{"formula": "GaSbSe", "sg": "Pm", "case": "(10-2) surface", "xc": "DFT (r2SCAN)", "remark": "perhaps lowered by a distortion", "E_surf [J/m^2]": 0.31}
{"formula": "GaGe14Bi (311)", "sg": "F-43m", "xc": "DFT (r2SCAN)", "E_surf [J/m^2]": 0.92}
{"formula": "Zn2AuInO4", "sg": "P-6m2", "case": "(11-20) surface", "xc": "DFT (r2SCAN)", "E_surf [J/m^2]": 1.08}
{"formula": "intermetallic FeRu (10-11)", "sg": "P63/mmc", "xc": "DFT (r2SCAN)", "E_surf [J/m^2]": 2.40}
{"formula": "MgB12H9 (01-11)", "sg": "P-3m1", "xc": "DFT (r2SCAN)", "E_surf [J/m^2]": 0.71}
{"formula": "La6Gd2O11 (lanthanum gadolinium oxide)", "sg": "Pm", "case": "(001) surface", "xc": "DFT (r2SCAN)", "remark": "may be polar", "E_surf [J/m^2]": 0.69}
{"formula": "BaSrTi2O6", "sg": "P4/mmm", "case": "(110) surface", "xc": "DFT (r2SCAN)", "E_surf [J/m^2]": 1.25}
{"formula": "K2Na2VMo3O12 (100)", "sg": "P4mm", "xc": "DFT (r2SCAN)", "E_surf [J/m^2]": 1.01}
{"formula": "Cs4Zn3CrO8 (cesium zinc chromium oxide)", "sg": "P-4", "case": "(201) surface, no spin", "xc": "DFT (r2SCAN)", "remark": "perhaps lowered by a distortion", "E_surf [J/m^2]": 0.36}
{"formula": "Al2GeO5 (10-1)", "sg": "C2/c", "xc": "DFT (r2SCAN)", "remark": "may be polar", "E_surf [J/m^2]": 2.36}
{"formula": "VSI (401)", "sg": "C2/m", "xc": "r2SCAN+rVV10", "E_surf [J/m^2]": 0.22}
{"formula": "Ge (112)", "sg": "I41/a", "xc": "DFT (r2SCAN)", "E_surf [J/m^2]": 0.79, "experiment": "Ge (Fd-3m): surface energy = 1.06 J/m² ({111} implied)"}